Li5Zn2N3 [R3m] / DFT-HSE06 / calculated band-gap energy 1.21 eV
K3Na3(BO3)2 [R-3c] / r2SCAN0 / calculated band-gap energy 4.94 eV
Al4Si33C36 [P1] / r2SCANh / calculated band-gap energy 3.01 eV
Na8HfGe4Se12 [P2] / DFT-HSE06 / calculated band-gap energy 2.37 eV
Be4PoSe3 [Pmn21] / DFT-HSE06 / calculated band-gap energy 1.95 eV
RbPt2Ge2 [Fmmm] / DFT-r2SCAN / calculated band-gap energy 0.00 eV
actinium phosphide [Fm-3m], start: r²SCAN / GW (G₀W₀@r2SCAN) / calculated band-gap energy 0.60 eV
Mg2HfSn3I14 [P1] / DFT-HSE06 / calculated band-gap energy 2.37 eV
Ac2AlP3 [Pnma] / DFT-r2SCAN / calculated band-gap energy 0.10 eV
ZrGeO3 [C2/c] / DFT-r2SCAN / calculated band-gap energy 2.69 eV
zinc tungsten oxide [F-43m] / DFT-HSE06 / calculated band-gap energy 6.67 eV
Cu3PSe2S2 [P-421m] / DFT-HSE06 / calculated band-gap energy 1.46 eV
zinc orthosilicate-III [Pnma] / DFT-HSE06 / calculated band-gap energy 4.66 eV [experiment: Zn2SiO4 (willemite, R-3): band gap 5.4 eV]
Pb4Al6O13 [I-43m] / DFT-r2SCAN / calculated band-gap energy 3.00 eV
Mg7W3Mo3(OH)2N12 [P3m1] / DFT-HSE06 / calculated band-gap energy 0.88 eV
NaGaTe2 [I-42d] / DD-r2SCANH with spin-orbit coupling / calculated band-gap energy 2.59 eV
Zn2Be8PoTe9 [P1] / HSE06 with spin-orbit coupling / calculated band-gap energy 2.22 eV
SnGeO2F4 [P-1] / r2SCAN+rVV10 / calculated band-gap energy 2.78 eV
CsGaTeS [C2/m] / DFT-HSE06 / calculated band-gap energy 2.64 eV
Tl2CeO3 [C2/m] / DFT-HSE06 / calculated band-gap energy 2.01 eV
pyroxene-type BiGaO3 / DFT-HSE06 / calculated band-gap energy 3.15 eV
Cs3BiO4 [Pnma] / r2SCAN+rVV10 / calculated band-gap energy 2.48 eV
Nb5Re2Os [I4/mmm] / DFT-r2SCAN / calculated band-gap energy 0.00 eV
Ba3AgWO6F [P21] / DFT-HSE06 / calculated band-gap energy 3.67 eV
Hf7OsO16 [P1] / DFT-r2SCAN / calculated band-gap energy 1.16 eV
CaSiTeO6 [P312] / DFT-HSE06 / calculated band-gap energy 5.51 eV
SnGeSe4 [I-4], start: r²SCAN / GW (G₀W₀@r2SCAN) / calculated band-gap energy 2.53 eV
LaPt [P63/mmc] / DFT-r2SCAN / calculated band-gap energy 0.00 eV [experiment: LaPt (Cmcm): band gap 0 eV (a metal, no gap)]
GaGe2Sb [I-42d] / DFT-HSE06 / calculated band-gap energy 0.41 eV
NaAgSc2O4 [P-3m1] / r2SCAN+rVV10 / calculated band-gap energy 3.21 eV
Ge4V2O13 [C2] / r2SCAN+U / calculated band-gap energy 2.87 eV
InGa3O6 [R3m] / HSE06+D3 / calculated band-gap energy 3.60 eV [experiment: (In0.25Ga0.75)2O3 (alloy): band gap 4.55 eV (film)]